Q: What does r2SCAN+rVV10 give for monoclinic Pt(NH3)4Cl2·4NH3 (P2_1/c, #14)?
A: The Pt 5d orbital occupancy per atom is 8.6, the centre of gravity of the occupied Pt 5d states with respect to the top of the valence band is -0.74 eV, the N 2p orbital occupancy per atom is 4.3, the centre of gravity of the occupied N 2p states with respect to the top of the valence band is -5.06 eV, the H 1s orbital occupancy per atom is 0.5 and the centre of gravity of the occupied H 1s states with respect to the top of the valence band is -6.37 eV.

Task: estimate the r2SCAN+rVV10 result for LiYbBi (P63mc).
Answer: Yb 5d orbital occupancy per atom 1.7, Yb 4f orbital occupancy per atom 13.9, centre of gravity of the occupied Yb 4f states with respect to the Fermi energy -0.26 eV, Bi 6s orbital occupancy per atom 1.5, centre of gravity of the occupied Bi 6s states with respect to the Fermi energy -11.43 eV and Bi 6p orbital occupancy per atom 4.0

Task: estimate the r2SCAN+rVV10 result for tetragonal CeSbTe (P4/nmm, #129).
Answer: Ce 5d orbital occupancy per atom 2.1, Ce 4f orbital occupancy per atom 1.2, centre of gravity of the occupied Ce 4f states with respect to the Fermi energy -0.33 eV, Sb 5s orbital occupancy per atom 1.6, centre of gravity of the occupied Sb 5s states with respect to the Fermi energy -9.16 eV and Sb 5p orbital occupancy per atom 3.3

Q: What does r2SCAN+U give for monoclinic CaMnP2O7 (P2_1/c, #14)?
A: The Mn 3d orbital occupancy per atom is 5.2, the centre of gravity of the occupied Mn 3d states with respect to the top of the valence band is -2.16 eV, the P 3p orbital occupancy per atom is 1.1, the centre of gravity of the occupied P 3p states with respect to the top of the valence band is -6.37 eV, the O 2p orbital occupancy per atom is 5.1 and the centre of gravity of the occupied O 2p states with respect to the top of the valence band is -4.01 eV.

Task: estimate the r²SCAN result for PbOs(PO4)2 (C2/m).
Answer: Pb 6s orbital occupancy per atom 2.0, centre of gravity of the occupied Pb 6s states with respect to the top of the valence band -6.92 eV, Pb 6p orbital occupancy per atom 0.7, centre of gravity of the occupied Pb 6p states with respect to the top of the valence band -5.46 eV, Os 5d orbital occupancy per atom 5.7 and centre of gravity of the occupied Os 5d states with respect to the top of the valence band -3.80 eV

Task: estimate the r²SCAN result for trigonal AgAsSeO6 (P312, #149).
Answer: Ag 4d orbital occupancy per atom 9.9, centre of gravity of the occupied Ag 4d states with respect to the top of the valence band -1.10 eV, As 4s orbital occupancy per atom 0.7, centre of gravity of the occupied As 4s states with respect to the top of the valence band -11.32 eV, As 4p orbital occupancy per atom 1.1 and centre of gravity of the occupied As 4p states with respect to the top of the valence band -6.99 eV

Task: estimate the r²SCAN result for trigonal Zn2Al7 (P-31m, #162).
Answer: Zn 3d orbital occupancy per atom 9.9, centre of gravity of the occupied Zn 3d states with respect to the Fermi energy -7.94 eV, Al 3p orbital occupancy per atom 2.3 and centre of gravity of the occupied Al 3p states with respect to the Fermi energy -4.53 eV

Task: estimate the r²SCAN result for tetragonal LiYPtGe2 (I-4m2, #119).
Answer: Ge 4p orbital occupancy per atom 3.1 and centre of gravity of the occupied Ge 4p states with respect to the Fermi energy -3.06 eV

Task: estimate the r2SCAN+rVV10 result for triclinic C15H13ClI2N2O3 (P-1, #2).
Answer: N 2p orbital occupancy per atom 3.3, centre of gravity of the occupied N 2p states with respect to the top of the valence band -5.83 eV, I 5p orbital occupancy per atom 4.9, centre of gravity of the occupied I 5p states with respect to the top of the valence band -1.95 eV, Cl 3p orbital occupancy per atom 5.1 and centre of gravity of the occupied Cl 3p states with respect to the top of the valence band -3.61 eV

Task: estimate the r²SCAN result for tetragonal ErPd2Si2 (I4/mmm, #139).
Answer: Er 5d orbital occupancy per atom 2.1, centre of gravity of the occupied Er 5d states with respect to the Fermi energy -2.78 eV, Pd 4d orbital occupancy per atom 9.3, centre of gravity of the occupied Pd 4d states with respect to the Fermi energy -4.02 eV, Si 3p orbital occupancy per atom 3.0 and centre of gravity of the occupied Si 3p states with respect to the Fermi energy -3.78 eV

Q: What does r²SCAN give for monoclinic BaNi2Sb2 (P2_1/m, #11)?
A: The Sb 5p orbital occupancy per atom is 3.9 and the centre of gravity of the occupied Sb 5p states with respect to the Fermi energy is -3.22 eV.

Q: What does r²SCAN give for orthorhombic Ba2Pd3As5 (Ibam, #72)?
A: The Ba 5p orbital occupancy per atom is 6.0, the centre of gravity of the occupied Ba 5p states with respect to the Fermi energy is -13.44 eV, the Pd 4d orbital occupancy per atom is 9.3, the centre of gravity of the occupied Pd 4d states with respect to the Fermi energy is -3.19 eV, the As 4s orbital occupancy per atom is 1.8 and the centre of gravity of the occupied As 4s states with respect to the Fermi energy is -11.02 eV.

Task: estimate the r2SCAN+rVV10 result for cubic Na6SnCl8 (Fm-3m, #225).
Answer: Sn 5s orbital occupancy per atom 1.9, centre of gravity of the occupied Sn 5s states with respect to the top of the valence band -4.56 eV, Sn 5p orbital occupancy per atom 1.4, Cl 3p orbital occupancy per atom 5.7 and centre of gravity of the occupied Cl 3p states with respect to the top of the valence band -2.80 eV

Q: What does r²SCAN give for monoclinic VMn4Ru (C2, #5)?
A: The V 3d orbital occupancy per atom is 3.9, the centre of gravity of the occupied V 3d states with respect to the Fermi energy is -1.63 eV, the Mn 3d orbital occupancy per atom is 5.7, the centre of gravity of the occupied Mn 3d states with respect to the Fermi energy is -3.13 eV, the Ru 4d orbital occupancy per atom is 7.5 and the centre of gravity of the occupied Ru 4d states with respect to the Fermi energy is -2.34 eV.

Q: What does r²SCAN give for rhombohedral Sr2Mg3Au6 (R-3c, #167)?
A: The Au 5d orbital occupancy per atom is 9.8 and the centre of gravity of the occupied Au 5d states with respect to the Fermi energy is -4.71 eV.

Task: estimate the r²SCAN result for orthorhombic ZrCoGe (Pnma, #62).
Answer: Ge 4p orbital occupancy per atom 3.2 and centre of gravity of the occupied Ge 4p states with respect to the Fermi energy -3.58 eV

Q: What does r2SCAN+U+rVV10 give for monoclinic SrCa2MnCl8 (P2/m, #10)?
A: The Mn 3d orbital occupancy per atom is 5.2, the centre of gravity of the occupied Mn 3d states with respect to the top of the valence band is -2.51 eV, the Cl 3p orbital occupancy per atom is 5.8 and the centre of gravity of the occupied Cl 3p states with respect to the top of the valence band is -1.84 eV.

Q: What does r²SCAN give for La2PdPt4Sn3 (P-4m2)?
A: The La 5d orbital occupancy per atom is 2.0, the centre of gravity of the occupied La 5d states with respect to the Fermi energy is -2.63 eV, the La 4f orbital occupancy per atom is 0.2, the centre of gravity of the occupied La 4f states with respect to the Fermi energy is -1.90 eV, the Pd 4d orbital occupancy per atom is 9.3 and the centre of gravity of the occupied Pd 4d states with respect to the Fermi energy is -2.60 eV.

Task: estimate the r²SCAN result for CoRuZnGa (I-4m2).
Answer: Co 3d orbital occupancy per atom 7.8, centre of gravity of the occupied Co 3d states with respect to the Fermi energy -2.36 eV, Ru 4d orbital occupancy per atom 7.8, centre of gravity of the occupied Ru 4d states with respect to the Fermi energy -2.08 eV, Zn 3d orbital occupancy per atom 9.9 and centre of gravity of the occupied Zn 3d states with respect to the Fermi energy -7.34 eV

Task: estimate the r²SCAN result for HfNb3Al2C2 (P3m1).
Answer: C 2p orbital occupancy per atom 3.2 and centre of gravity of the occupied C 2p states with respect to the Fermi energy -4.41 eV

Q: What does r²SCAN give for monoclinic TlSbF4 (P2_1/c, #14)?
A: The Tl 6s orbital occupancy per atom is 1.9, the centre of gravity of the occupied Tl 6s states with respect to the top of the valence band is -2.39 eV, the Tl 6p orbital occupancy per atom is 0.4, the centre of gravity of the occupied Tl 6p states with respect to the top of the valence band is -3.40 eV, the Sb 5s orbital occupancy per atom is 1.6 and the centre of gravity of the occupied Sb 5s states with respect to the top of the valence band is -5.30 eV.

Task: estimate the r²SCAN result for tetragonal MgIr3In2 (P4/mmm, #123).
Answer: Ir 5d orbital occupancy per atom 8.3, centre of gravity of the occupied Ir 5d states with respect to the Fermi energy -2.49 eV, In 5s orbital occupancy per atom 1.0, centre of gravity of the occupied In 5s states with respect to the Fermi energy -7.05 eV, In 5p orbital occupancy per atom 2.2 and centre of gravity of the occupied In 5p states with respect to the Fermi energy -4.45 eV

Task: estimate the r2SCAN+U result for rhombohedral Mn3GeO6 (R3, #146).
Answer: Mn 3d orbital occupancy per atom 5.0, centre of gravity of the occupied Mn 3d states with respect to the top of the valence band -3.31 eV, Ge 4s orbital occupancy per atom 0.6, centre of gravity of the occupied Ge 4s states with respect to the top of the valence band -8.62 eV, Ge 4p orbital occupancy per atom 0.9 and centre of gravity of the occupied Ge 4p states with respect to the top of the valence band -5.88 eV

Task: estimate the r²SCAN result for Sr3PdCu (P21/m).
Answer: Pd 4d orbital occupancy per atom 9.7, centre of gravity of the occupied Pd 4d states with respect to the Fermi energy -2.87 eV, Cu 3d orbital occupancy per atom 9.9 and centre of gravity of the occupied Cu 3d states with respect to the Fermi energy -2.79 eV